Task: estimate the HISS result for RhCu₄Ag₄ (#139).
Answer: DOS near EF (about ±0.2 eV) 0.226 states/eV per atom

Q: What does HSE06 give for PdCo₂Pt₅Ni₂ (#10) (remark: doubtful)?
A: The V/N is 14.2 Å^3/atom.